harmonic transition-state theory on optB88-vdW//rev-vdW-DF2 predicts that the reaction chd* → cyclo[CH2CHCHCHCHCH]* + H* on Si-terminated C49-TiSi2(021) (axes a < c < b) (chd: 1,3-cyclohexadiene) (remark: the same calculation in rev-vdW-DF2 missed its lab check on barriers; the surface itself rearranges) has a log10 kb (s⁻¹ per site, unit coverages) at 300 °C of 4.9.